We ran DFT-HSE06 on a nitrogen interstitial paired with a substitutional carbon atom in diamond cubic silicon (global-minimum configuration found for each charge state) and found that its ε(+1/0) − E_VBM at ΔV/V = -1.5% (hydrostatic) is 0.404 eV, its ε(+1/0) − E_VBM at ΔV/V = +1.5% (hydrostatic) is 0.443 eV, its charge transition level ε(+1/0) relative to the VBM at -2% biaxial strain in the (001) plane, most favorable defect orientation is 0.292 eV, its charge transition level ε(+1/0) relative to the VBM at +2% biaxial strain in the (001) plane, most favorable defect orientation is 0.288 eV, its (+1/0) charge transition level above the VBM at -1% strain under uniaxial stress along [110], most favorable defect orientation is 0.345 eV and its (+1/0) charge transition level above the VBM at +1% strain under uniaxial stress along [110], most favorable defect orientation is 0.389 eV.
We ran r2SCAN molecular dynamics on one impact of a neutral 25 eV Ar atom on rearranged form of amorphous SiO2 with F (incident along the normal, on a line that passes 0.81 Å from F at the top and 1.47 Å from Si 1.3 Å below the top, slab at 0 K, at the moment of the greatest force on the projectile) (remark: the total energy wasn't well conserved; one trajectory, not a mean; a learned potential made the glass) and found that its kinetic energy of the projectile is 13.17 eV.
We ran rev-vdW-DF2 on an adlayer of dmap on Cu(111) (0.9 nm² cell, dmap: 1-dimethylamino-2-propoxide) (remark: the surface itself rearranges; at best metastable in rev-vdW-DF2; a forced packing, past saturation) and found that its work function of the adsorbate-covered surface at 5.5 per nm² is 3.79 eV and its mean atoms-in-molecules (Bader) net charge per adsorbate at 5.5 per square nanometre is -0.56 e.
We ran ωB97M-V//ωB97X-D3(BJ) on the process C2H5Br(g) + e⁻ → CH3CHBr(g) + H⁺(g) + 2e⁻ (parent molecule: bromoethane) and found that its thermodynamic threshold energy at 0 K is 17.61 eV.